Simulation summary

Q: What does r2SCAN give for a Mg-for-Hg substitution in ordered Cd₀.₅Hg₀.₅Te [P3m1, no. 156] (1 in 9)?
A: The a-axis lattice constant is 4.632 Å, the unit-cell parameter c is 7.600 Å, the average distance from the impurity site to the 4 nearest atoms is 2.805 Å and the relative change in volume per atom is -0.274 %.

Q: What does WC give for the (110) surface of SrCaSn [F-43m] (13.6 Å film)?
A: The EA is 2.9 eV.

Task: estimate the PBEsol result for an I-for-S substitution (site 3 of 3) in enargite-type Cu₃SbS₄ (1 in 16).
Answer: ΔE_sub 0.4 eV

Task: estimate the r2SCAN result for a Zr-for-Ti substitution in TiTlCs₂Cl₆ [Fm3̄m, no. 225] (1 in 4) (remark: doubtful: the cells may be in different spin or electronic states, so their differences needn't come from the stated change).
Answer: calculated largest energy gap near the Fermi level 2.322 eV

Q: What does HSE06 give for an Al-for-Pb substitution (site 3 of 3) in ordered PbHf₀.₇₅Ti₀.₂₅O₃ [Pm, no. 6] (1 in 8)?
A: The calculated largest energy gap near the Fermi level is 2.117 eV, the calculated HOMO-LUMO gap is 1.795 eV, the total spin magnetic moment of the cell is 1 Bohr magnetons and the largest local spin magnetic moment μ_spin is 0.130 Bohr magnetons.

Task: estimate the r2SCAN result for the (101̄0) surface of AuMgBa [P6̄2m, no. 189] (14.0 Å film).
Answer: mean NN distance 3.035 Å, geometric slab thickness excluding atomic radii 13.35 Å and shortest interatomic distance 2.801 Å

Task: estimate the r2SCAN result for Cd substituting for Zn in ZnAl2Te4 [P-42m] (1 in 4).
Answer: calculated largest energy gap near the Fermi level 1.981 eV and calculated HOMO-LUMO gap 1.981 eV

Task: estimate the SevenNet-l3i5 (machine-learned potential) result for the (100) surface of Ga₃Co₇ [C2/m, no. 12] (11.3 Å film) (remark: doubtful: the cells may differ in a second way, such as a distortion that only some of them made, so their differences needn't come from the stated change).
Answer: surface energy per unit area 1.8 J/m²

Q: What does HSE06 give for the (112̄0) surface of RuSrGe₃ [P6₃/mmc, no. 194] (9.2 Å film) (remark: doubtful: it includes the strain energy of another functional's geometry)?
A: The surface energy per unit area is 1.2 J/m².

Q: What does HSE12 give for GaAgScLa [F4̄3m, no. 216]?
A: The DOS within ~0.4 eV of EF is 0.515 states/eV per atom.

Q: What does HSE06 give for the (010) surface of RuB [Immm] (7.4 Å film)?
A: The DOS within ~0.2 eV of EF is 0.394 states/eV per atom.

Task: estimate the WC result for neutral antisite Zn on the Si sublattice in ZnNi₃Si₂ [P6/mmm, no. 191] (36-atom cell, from the pure elements) (remark: doubtful: it includes the strain energy of another functional's geometry).
Answer: ΔEf 1.2 eV

Q: What does r2SCAN give for the (112̄0) surface of ZnAg₂Sr [R3m, no. 160] (4.5 Å film)?
A: The DOS within ~0.2 eV of EF is 0.318 states/eV per atom.

Task: estimate the optPBE-vdW result for an Y-for-Ta substitution in Ta₂SrBa₃O₉ [P3̄m1, no. 164] (1 in 4) (remark: doubtful: it includes the strain energy of another functional's geometry).
Answer: ΔE_sub 4.3 eV

Q: What does r2SCAN give for the (10-11) surface of Ni2CuSn4 [R-3m] (7.1 Å film)?
A: The DOS within ~0.2 eV of EF is 0.433 states/eV per atom.

Q: What does r2SCAN give for a Hf-for-Ta substitution in RhTa [P4/nmm, no. 129] (1 in 16)?
A: The a-axis lattice constant is 3.265 Å, the unit-cell parameter c is 6.045 Å, the average distance from the impurity site to the 14 nearest atoms is 2.982 Å and the relative change in volume per atom is 0.543 %.

Q: What does r2SCAN give for a Ca-for-Mg substitution in GaOsNbMg [F4̄3m, no. 216] (1 in 8)?
A: The calculated largest energy gap near the Fermi level is 0.566 eV and the calculated HOMO-LUMO gap is 0.566 eV.

Task: estimate the HSE06+D3(BJ) result for a sheet of ScIBr [P2₁/m, no. 11] (3 layers) (remark: doubtful: the cells may differ in a second way, such as a distortion that only some of them made, so their differences needn't come from the stated change).
Answer: DOS within ~0.2 eV of EF 0.509 states/eV per atom

Q: What does PBEsol give for the (112̄0) surface of Cu₅Ni₂Co [R3m, no. 160] (6.2 Å film)?
A: The WF is 4.6 eV.

Q: What does PBEsol give for the (112̄0) surface of MnTlSbI₆ [P312, no. 149] (7.5 Å film)?
A: The largest local spin magnetic moment μ_spin is 4.313 Bohr magnetons.

Task: estimate the vdW-DF-cx result for the (0001) surface of AgPd₃ [P6₃/mmc, no. 194] (6.9 Å film) (remark: doubtful).
Answer: WF 5.2 eV

Task: estimate the PET-OMat-S (machine-learned potential) result for ordered Ta₅Ge₂.₅Si₀.₅ [I422, no. 97].
Answer: E_f -0.4 eV atom⁻¹

Q: What does r2SCAN give for the (101̄0) surface of Co₂Nb [P6₃/mmc, no. 194] (8.2 Å film) (remark: doubtful)?
A: The surface energy per unit area is 2.6 J/m².

Task: estimate the r2SCAN result for a neutral Bi-on-Ca antisite (site 1 of 2) in Ca2SnBiO6 [R3] (30-atom cell).
Answer: DOS within ~0.4 eV of EF 0.089 states/eV per atom

Task: estimate the r2SCAN result for the (110) surface of GaRuZrSc [P4mm, no. 99] (4.6 Å film).
Answer: mean NN distance 2.689 Å, geometric slab thickness excluding atomic radii 2.365 Å and shortest interatomic distance 2.577 Å

Task: estimate the mBEEF result for Bi₂PbTeSe₃ [P2/m, no. 10] (remark: doubtful: it includes the strain energy of another functional's geometry).
Answer: mixing energy relative to PbBi₂Te₄ and PbBi₂Se₄ in the R3̄m structure -6.890 meV/atom

Task: estimate the PBEsol result for NiRhYB₂C [I4̄m2, no. 119] (remark: without LO-TO splitting).
Answer: highest Γ-point phonon frequency 1267 1/cm

Q: What does HSE06 give for the (100) surface of Ga₂CuSc₂ [P4/mbm, no. 127] (6.4 Å film) (remark: doubtful: it includes the strain energy of another functional's geometry)?
A: The surface energy per unit area is 1.6 J/m².

Q: What does HSE06 give for ZnSiO3 [R3m]?
A: The calculated minimum vertical band gap is 4.445 eV.

Task: estimate the LDA result for a neutral Pt vacancy (site 1 of 5) in Pt5Se8Te2 [P3m1] (45-atom cell, from the pure elements) (remark: doubtful: it includes the strain energy of another functional's geometry).
Answer: ΔEf 2.6 eV

Task: estimate the r2SCAN+SOC result for the (112̄0) surface of PtBa₂Si [R3m, no. 160] (4.3 Å film).
Answer: WF 2.4 eV

When undoped MgSiO3 (enstatite, Pbca) is measured, the band gap is 8.8 eV (300 K, normal-incidence specular reflectance).
Q: What does DSH give for a Pb-for-Si substitution in MgSiO₃ post-perovskite (1 in 6)?
A: The calculated largest energy gap near the Fermi level is 5.677 eV and the calculated HOMO-LUMO gap is 5.677 eV.